{"formula": "monoclinic VMo₄", "sg": "C2/m, No. 12", "xc": "r2SCAN", "states at the Fermi level per eV per atom of its element (V 3d)": 0.60, "states at the Fermi level per eV per atom of its element (Mo 4d)": 0.37}